Simulation summary

| Formula | Space group | Case | Theory | Result |
|---|---|---|---|---|
| MoHf3 | Immm, orthorhombic | on the lattice of Ti3Mo | DFT (r2SCAN) | electronic DOS in a window of about ±0.2 eV centered on the Fermi energy 0.953 states/eV per atom; avg. Fermi velocity v_F 4.468 10⁵ m/s |
| 1T-VSe2 | P-3m1 | -1.6% biaxial strain in the (0001) plane | DFT (LDA) | magnetic moment per atom 0.0 Bohr magnetons per atom |